First-principles data

NiTiNa$_{2}$H$_{6}$ in P4mm was studied in r2SCAN+rVV10, where its volumetric mass density equals 3.07 g/cm³, its signed distance to the hull of all other phases (positive above) equals 64 meV atom⁻¹, its atomization energy per atom equals 2.90 eV/atom and its density of states at the Fermi energy equals 0.13 per eV per atom.
Within hybrid DFT (HSE06), Sr2NBr in R-3m is found to have a theoretical smallest direct band-gap energy E$_{g}$,dir of 2.91 eV.
Na2SnCl6 in R3 was studied in DFT (PBEsol), where its volumetric mass density equals 2.58 g/cm³.
Within Boltzmann equation in PET-OMat, on a structure that the potential relaxed and DFT didn't, LaHoO2Te in No. 129 (temperature: 300) is found to have a MLIP-BTE fraction of phonon thermal conductivity arising from intermode tunneling at 300 K of 2 %, a relative weight of the four-phonon channel in the scattering of phonons that carry heat, from MLIP-based Boltzmann transport at 300 K of 7 % and a Λ$_{50}$ at 300 K (phonon BTE, MLIP) of 19.1 nm.
Within DFT (r2SCAN), ZnAlCl4 in P-3 is found to have a highest zone-centre vibrational wavenumber excluding the longitudinal-optical (LO) shift of 548 1/cm, a wavenumber of the most intense Raman band in the 120–400 cm⁻¹ region of 198 1/cm, a Raman scattering efficiency of the strongest peak in the 120–400 cm⁻¹ range of 67.0 10⁻⁹ per cm and steradian, a total Raman scattering efficiency in the 120–400 cm⁻¹ range (excluding LO modes) of 128.7 10⁻⁹ per cm and steradian and an integrated intensity of the strongest Raman peak between 120 and 400 cm⁻¹ relative to the whole spectrum of 20 %.
Measurements on ZnMoO4 (P-1) find a density of 4.34 g/cm³. Within r2SCAN+rVV10, wolframite-type zinc molybdate is found to have a volumetric mass density of 5.79 g/cm³, a signed distance to the hull of all other phases (positive above) of -60 meV atom⁻¹ and an atomization energy per atom of 5.21 eV/atom.
Within r2SCAN, of the electrons alone, at long wavelengths, scheelite-type silver pertechnetate in I4$_{1}$/a is found to have a refractive index of 2.262 and a birefringence of 0.048.
Within r2SCAN+rVV10, Tl$_{5}$Cs$_{3}$ in Cmcm is found to have a formation energy of -0.08 eV/atom.
Within r2SCAN, from the optical spectrum, Al$_{2}$Cu$_{4}$Pd in R$\bar{3}$m is found to have a Drude plasma frequency of 8.35 eV.
Bi$_{4}$La$_{3}$Ba in Pm$\bar{3}$m was studied in anisotropic Eliashberg theory in PBEsol, where its critical temperature within the anisotropic Migdal–Eliashberg formalism equals 0.0 K.
Within DFT (r2SCAN), CIPSe (CuInP$_{2}$Se$_{6}$) in R3 is found to have an average electron effective mass of 0.23 m0.
MgCuAl in Cmcm was studied in r2SCAN, from the optical spectrum, where its Drude plasma frequency equals 4.26 eV.
Within DFT (PBEsol), Ti3CdN in Pm-3m is found to have a magnetic moment per atom of 0.00 μ_B/atom.
scandium(III) selenide (Sc$_{2}$Se$_{3}$) in C2/m was studied in r2SCAN, of the electrons alone, at long wavelengths, where its refractive index equals 2.908 and its birefringence equals 0.113.
LiSr3TaO6 in R-3c was studied in DFT (r2SCAN), where its electronic part of the relative permittivity (ε$_{el}$) equals 3.69, its lowest zone-centre optical mode frequency equals 78 1/cm and its highest phonon frequency at Γ with the non-analytical term correction equals 748 1/cm.
Within DFT (PBEsol), AlPtLi$_{2}$ in F$\bar{4}$3m is found to have a 300 K nanowire resistivity for a square cross section 8 nm on a side of 20.0 micro-ohm cm.